DFT results

According to TASK on r²SCAN geometries, crystalline Si<sub>3</sub>Ge (P-4m2) with 7.5×10²⁰ cm⁻³ of Be impurities at 6.25% Ge-site occupancy (ordered alloy, periodic dopants in charge state q = 0, undoped lattice parameters from r2SCAN, w/o SOC) (remark: not checked against measurements) has an energy of the conduction valley at 0.33 of the way from Γ to Z relative to the band edge (undoped host) of 0.254 eV and a change on doping in the energy of the conduction valley at 0.33 of the way from Γ to Z relative to the band edge of -0.029 eV.
According to LAK on r²SCAN geometries, crystalline Si<sub>3</sub>Ge (P-4m2) with 3.8×10²⁰ cm⁻³ of In impurities at 3.12% Ge-site occupancy (ordered alloy, periodic dopants in charge state q = 0, undoped lattice parameters from r2SCAN, w/o SOC) (remark: not checked against measurements) has an energy of the conduction valley at 0.33 of the way from Γ to Z relative to the band edge (undoped host) of 0.156 eV and a change on doping in the energy of the conduction valley at 0.33 of the way from Γ to Z relative to the band edge of -0.001 eV.
At the HSE06 on r²SCAN geometries level, Si3Ge (P-4m2) with Mn on 6.25% of the Ge sites (7.5×10²⁰ cm⁻³) (ordered alloy, periodic array of neutral dopants, at the undoped r2SCAN lattice, no spin-orbit coupling) (remark: not checked against measurements; its carriers are neither clearly free nor bound) shows an energy of the conduction valley at 0.33 of the way from Γ to Z relative to the band edge (undoped host) of 0.179 eV and a change on doping in the energy of the conduction valley at 0.33 of the way from Γ to Z relative to the band edge of -0.037 eV.
According to HSE06 on r²SCAN geometries, crystalline Si<sub>3</sub>Ge (P-4m2) with 7.5×10²⁰ cm⁻³ of Mg impurities at 6.25% Ge-site occupancy (ordered alloy, periodic dopants in charge state q = 0, undoped lattice parameters from r2SCAN, w/o SOC) (remark: not checked against measurements; its carriers are neither clearly free nor bound) has an energy of the conduction valley at 0.33 of the way from Γ to Z relative to the band edge (undoped host) of 0.179 eV and a change on doping in the energy of the conduction valley at 0.33 of the way from Γ to Z relative to the band edge of -0.035 eV.